Calculated properties

We ran revTPSS on triclinic CuWO4 (P-1) and found that its shear modulus (isotropic average) is 51.7 GPa, its E (polycrystalline average) is 133 GPa, its isotropic Poisson ratio ν is 0.287, its C11 is 170 GPa, its C12 is 103 GPa and its C13 is 98.8 GPa.